| compound | symmetry | case | functional | remark | result |
|---|---|---|---|---|---|
| CdHg<sub>2</sub>Te<sub>3</sub> | C2 | uniaxial [100] strain of +1.5% | PBE+D3(BJ) | doubtful | hole eff. mass (directional harmonic avg.) 0.562 m0 |
| CdZn2Al2O6 | R3m | - | r2SCAN | - | hole eff. mass (directional harmonic avg.) 1.455 m0 |
| ordered In<sub>0.5</sub>Ga<sub>0.5</sub>AlO<sub>3</sub> | Cm | strained +2.25% in shear between [001] and [010] | PBEsol | doubtful | hole eff. mass (directional harmonic avg.) 3.901 m0 |
| Zr<sub>3</sub>SiO<sub>8</sub> | P2/m | fixed Sn<sub>3</sub>SiO<sub>8</sub> cell | r2SCAN | - | hole eff. mass (directional harmonic avg.) 2.296 m0 |
| Lu<sub>2</sub>Ge<sub>2</sub>O<sub>5</sub> | P-3m1 | - | PBE | - | hole eff. mass (directional harmonic avg.) 1.674 m0 |
| ordered Sc<sub>0.4</sub>In<sub>0.4</sub>Ga<sub>0.2</sub>N | R3m | uniaxial [0001] strain of +2% | PBEsol | - | hole eff. mass (directional harmonic avg.) 0.458 m0; ΔE vs. the undeformed cell 4.995 meV per atom; tension-positive uniaxial stress 7.087 GPa |
| CdBeSSe | P3m1 | - | PBEsol | - | hole eff. mass (directional harmonic avg.) 0.356 m0; arithmetic mean of the Voigt and Reuss shear moduli 25.70 GPa; aggregate Young's modulus Y (VRH) 67.93 GPa; elastic stiffness constant C<sub>11</sub> 85.13 GPa; elastic stiffness constant C<sub>12</sub> 43.80 GPa |
| BeTeO<sub>4</sub> | I-4 | - | PBEsol | doubtful | hole eff. mass (directional harmonic avg.) 2.368 m0 |
| GeSi<sub>2</sub> | Cm | under an applied pressure of 2 GPa | AM05 | - | hole eff. mass (directional harmonic avg.) 0.192 m0 |
| ordered CdS<sub>0.8</sub>Se<sub>0.2</sub> | Imm2 | - | LDA | - | hole eff. mass (directional harmonic avg.) 0.210 m0 |
| SnHfS4 | P-3m1 | - | r2SCAN+rVV10 | - | hole eff. mass (directional harmonic avg.) 0.922 m0 |
| ordered PbTi<sub>0.5</sub>Hf<sub>0.5</sub>O<sub>3</sub> | Pmm2 | biaxially strained by -3% in the (001) plane, cell otherwise fixed | LDA | doubtful | hole eff. mass (directional harmonic avg.) 0.419 m0 |
| LuGa2AlSe6 | R3 | - | optB88-vdW | - | hole eff. mass (directional harmonic avg.) 0.853 m0 |
| CdHg5Te6 | C2 | - | PBEsol | - | hole eff. mass (directional harmonic avg.) 0.570 m0 |
| ordered In<sub>0.25</sub>Ga<sub>0.375</sub>Al<sub>0.375</sub>N | Pm | - | PBEsol | - | hole eff. mass (directional harmonic avg.) 0.540 m0 |
| ScGa<sub>5</sub>Al<sub>2</sub>O<sub>12</sub> | R3 | - | vdW-DF | - | hole eff. mass (directional harmonic avg.) 2.323 m0 |
| In<sub>3</sub>Se<sub>2</sub>S | Cm | - | PBE+D4 | - | hole eff. mass (directional harmonic avg.) 0.145 m0 |
| Sc<sub>5</sub>InN<sub>6</sub> | C2/m | biaxial ε<sub>∥</sub> = +3%, (001) plane | PBEsol | - | hole eff. mass (directional harmonic avg.) 0.543 m0; direction-averaged in-plane stress σ<sub>ip</sub> (positive for tension) 10.47 GPa |
| Al<sub>2</sub>CaS<sub>4</sub> | Fd-3m | - | PBEsol | - | hole eff. mass (directional harmonic avg.) 1.832 m0 |
| AlB<sub>5</sub>N<sub>6</sub> | R32 | uniaxial [11-20] strain of -1.6% | PBE+D3(BJ) | - | hole eff. mass (directional harmonic avg.) 1.671 m0; ΔE vs. the undeformed cell 3.456 meV per atom; tension-positive uniaxial stress -6.941 GPa |
| SnSi6C7 | I-4m2 | +1% biaxial strain in the (001) plane | PBE | - | hole eff. mass (directional harmonic avg.) 0.717 m0; ΔE vs. the undeformed cell 2.614 meV per atom; direction-averaged in-plane stress σ<sub>ip</sub> (positive for tension) 3.745 GPa |
| BaSrZr2O6 | P4/mmm | +3.6% biaxial strain in the (001) plane | GLLB-SC | doubtful | hole eff. mass (directional harmonic avg.) 1.354 m0 |
| MoSeTe | - | atomically thin sheet, +2.4% equibiaxial in-plane strain | PBEsol | - | hole eff. mass (directional harmonic avg.) 0.608 m0; ΔE vs. the undeformed cell 13.27 meV per atom; avg. in-plane σ<sub>2D</sub> (tension > 0) 2.712 N/m |
| ordered Ge<sub>1.5</sub>Sn<sub>1.5</sub>N<sub>4</sub> | Pm | - | r2SCAN | doubtful | hole eff. mass (directional harmonic avg.) 2.431 m0 |